DFT results

| Compound | Space group | Method | Mean interband ε2 from 800 to 2500 nm |
|---|---|---|---|
| BaMg$_2$Au$_4$Zn | R$\bar{3}$m | r2SCAN | 32 |
| Na$_3$Tl$_2$TaSe$_6$ | C2/m | r2SCAN+rVV10 | 14 |
| BaRu$_4$B$_4$ | P4$_2$/n | r2SCAN | 29 |
| Hf2RuIn | P4/mmm | r2SCAN | 22 |
| YZn$_2$Sn | P4/mmm | r2SCAN | 28 |
| LaAu$_2$Ge$_2$ | P4/nmm | r2SCAN | 33 |
| LaNi$_2$ZnAl$_4$ | Immm | r2SCAN | 34 |
| ordered Hf$_{0.75}$Zr$_{0.25}$Pt | Pm | r2SCAN | 29 |